When the reaction CH2CHCHCO* → CHCHCHCO* + H* on Rh(111) is calculated with rev-vdW-DF2 (remark: not checked against measurements), the reaction energy (each species adsorbed separately) is 0.03 eV. We ran optB88-vdW//rev-vdW-DF2 on the reaction Ir(cod)* + O* → Ir(cyclo[CCH2CH2CHCHCH2CH2CH])* + OH* on Ir(211) (cod: 1,5-cyclooctadiene) (remark: this method puts whole depositions too far uphill) and found that its reaction energy (each species adsorbed separately) is -0.27 eV. When the carbon-depositing step CCHC* → CHC* + C* on the (0001) face of ruthenium is calculated with RPBE//rev-vdW-DF2 (remark: not checked against measurements), the reaction energy (each species adsorbed separately) is -0.27 eV. When the reaction Cl* + H* → HCl(g) (recombinative desorption) at two top atoms that surface each other across a trough (Si-Cl and Si-H) on otherwise H-covered Si(110) (1.25 nm² cell) is calculated with HSE06-D3(BJ)//r2SCAN+rVV10 (remark: not checked against measurements), the reaction energy (to the separated products) is 3.13 eV, the reaction energy (to the adsorbed products, before desorption) is 2.86 eV and the desorption energy of the gaseous product is 0.27 eV. When the reaction CH3CH2OH* → CH2CH2OH* + H* on Mo(110) precovered with 10.7 F per nm² (1.12 nm² cell) is calculated with optB88-vdW//rev-vdW-DF2 (remark: not checked against measurements; the layer has a lower arrangement that the search missed), the reaction energy (each species adsorbed separately) is 0.05 eV. We ran rev-vdW-DF2//r2SCAN+rVV10 on the reaction HfCp2Cl2 → Hf(C5H5)2Cl* + Cl* (HfCp2Cl2 = dichlorobis(cyclopentadienyl)hafnium) on clean TiN(100) surface (1.16 nm² supercell) (remark: not checked against measurements) and found that its reaction energy (from the separated reactants to the adsorbed products) is -0.68 eV. We ran RPBE//r2SCAN+rVV10 on the reaction Co(CO)3(NO) → O* + C3CoNO3* on clean (111) surface of copper (0.88 nm² supercell) (remark: not checked against measurements) and found that its reaction energy (from the separated reactants to the adsorbed products, with the surface annealed) is 0.51 eV. When the reaction N-H* + MoF6 → N-MoF5* + HF on amorphous Si₂N₂O surface terminated with 1.7 NH₂, 3.4 OH and 3.4 NH groups per nm² (1.18 nm² supercell) is calculated with rev-vdW-DF2//r2SCAN+rVV10 (remark: not checked against measurements; its edge-sharing tetrahedra may be unusually reactive; one patch of a glass that a learned potential made; other bonds change too; the slab has a lower form), the reaction energy (from the separated reactants to the separated products) is 0.07 eV. When the reaction [C2H3O2]* + Mo(NtBu)2(NMe2)2 → NMe2* + [C2H3O2]Mo(NtBu)2(NMe2) (Mo(NtBu)2(NMe2)2 = bis(tert-butylimido)bis(dimethylamido)molybdenum) at a full inhibitor layer of acetic acid (bound by AcOH + OH* → C2H3O2* + H2O; 3.4 per nm²), less one molecule per cell, on amorphous SiO₂ surface with an OH density of 4.1 nm⁻² (1.45 nm² supercell) is calculated with HSE06-D3(BJ)//r2SCAN+rVV10 (remark: not checked against measurements; one patch of a glass that a learned potential made; the slab has a lower form), the reaction energy (from the separated reactants to the adsorbed products) is -1.03 eV. We ran optB88-vdW//rev-vdW-DF2 on the dissociation AlH* → Al* + H* on Al/Ni-terminated NiAl(110) (remark: this method puts whole depositions too far uphill) and found that its reaction energy (each species adsorbed separately) is 0.37 eV. We ran rev-vdW-DF2 on r2SCAN+rVV10 geometries on the reaction Si-O + NH3 → Si-NH2 + H-O of one molecule with one Si-O bond in porous low-k organosilicate glass (SiCOH) with two methyl groups per three Si atoms (simulated as Si₂₇C₁₈O₄₅H₅₄) (for one 1.64 Å Si–O bond selected for low transition-state energy, attacked Si coordinated by 3 O and 1 C, leaving O by 2 Si, Si–O–Si angle 128°) (remark: the same calculation in r2SCAN+rVV10 missed its lab check on reaction energies; the glass is a bond-switching model) and found that its reaction energy (from the free gas and the empty glass, negative if favourable) is 0.11 eV. We ran r2SCAN+rVV10//rev-vdW-DF2 on the Nb(CH₃)₃Cl₂* + H* -> Nb(CH₃)₂Cl₂* + CH₄* step on the Si-terminated NbSi₂(10-12) slab (remark: this method puts whole depositions too far uphill; the surface itself rearranges) and found that its reaction energy (each species adsorbed separately) is -1.14 eV.